DFT results

formula; symmetry; method; remark; formation energy [eV/atom]
AuCu2AsSe4; P-42m; MS-B86bl; -; 0.10
ordered Ba0.5Sr0.5CoRh2In4; #10; DFT-PBEsol; -; -0.26
Ag8Ni intermetallic; #139; rMS-RPBEl; doubtful: it includes the strain energy of another functional's geometry; 0.10
copper niobium sulfide CuNbS3; #12; DFT-r2SCAN; -; -0.69